First-principles data

HSE06 gives Hf on In's site next to N on O's site in bixbyite In2O3 (Ia-3) (in its lowest form at each charge) (remark: the pair may not be bound; the supercell may bias an open shell's anisotropy; its two charges lie on unlike sites or axes; a charge isn't stable at this strain; not checked against measurements) an ε(+2/+1) − E_VBM at -2% (001) biaxial strain, lowest-energy orientation of 1.475 eV, an ε(+2/+1) − E_VBM at +2% (001) biaxial strain, lowest-energy orientation of 1.518 eV and a (+2/+1) charge transition level above the VBM at -1% strain under uniaxial stress along [110], most favorable defect orientation of 1.462 eV.